DFT results

With r2SCAN ΔSCF on r2SCAN+rVV10 geometries, we obtain for a Ru atom (bonded to 9 C, and to Ge of the surface) of intact adsorbed RuCp2 on bare Ge(100), with buckled dimers (p(2×2)) (coverage 0.78 per nm²) (remark: its lab check passed, but had no case like this; partly dissociated, with a bond stretched by over 18%; its calibration, in a metal, may not carry over; less sure for a transition metal in a compound) an E_B(Ru 3d5/2) (adsorbate-free surface E_vac = 0, calibrated to one experimental line) of 285.42 eV. Calculations on a Ru atom (bonded to 4 O) of intact adsorbed RuO4 on clean Pd(111) (0.95 nm⁻² coverage) with r2SCAN ΔSCF on r2SCAN+rVV10 geometries (remark: its lab check passed, but had no case like this; its calibration, in a metal, may not carry over; less sure for a transition metal in a compound) yield a Ru 3d5/2 binding energy (referenced to the Fermi level, calibrated to one measured line) of 283.00 eV.